r²SCAN gives a Zn atom (neighbours O at 1.91, 1.92 and 1.96 Å; nearest metal In at 2.81 Å; 2.18 Å from the defect) at an O vacancy (charge +1; the missing O was bonded to 1 In, 1 Ga and 1 Zn; nearest metals In at 1.8 Å, Ga at 2.2 Å, Zn at 2.2 Å, Zn at 2.8 Å and Ga at 3.0 Å) in a-InGaZnO₄ obtained at a quenching rate of 3 K ps⁻¹ (remark: a learned potential made the glass; it may ionize in a larger cell; this form is never the stable one in HSE06) a s-channel spin population in the atom's projector augmented-wave sphere of 0.027 electrons, a p spin population ρ_p inside the atom's PAW sphere of 0.030 electrons and a l = 2 spin population in the atom's PAW augmentation sphere of 0.013 electrons.